First-principles data

Task: estimate the one-shot HSE06 on r2SCAN+rVV10 orbitals and geometries result for an isolated slab with 6 metal-atom layers built from bulk ferroelectric Pca21 ZrO$_2$ in the (001) orientation (polar axis c, 1×2 cell, with 3 × (F⁻ added on the positive face and O replaced by F on the negative face) per 53 Å² cell) (remark: not checked against measurements).
Answer: bulk energy difference ΔE, parent phase minus monoclinic (P21/c) phase 62.4 meV per cation

Task: estimate the r2SCAN+rVV10 result for a free-standing (112) film of 12 cation layers cut from tetragonal (P42/nmc) HfO2 (indexed on a 3.6 × 3.6 × 5.2 Å cell, bare, held to its symmetry) (remark: not checked against measurements).
Answer: bulk energy difference ΔE, parent phase minus monoclinic (P21/c) phase 127.8 meV per cation

Task: estimate the r2SCAN on r2SCAN+rVV10 geometries result for a free-standing (011) film of 8 cation layers cut from polar orthorhombic (Pca21) Hf0.5Zr0.5O2 (polar axis c, Hf and Zr in alternate planes, with 3 HCl taken up on each face per 37 Å² cell) (remark: not checked against measurements).
Answer: bulk energy difference ΔE, parent phase minus monoclinic (P21/c) phase 54.6 meV per cation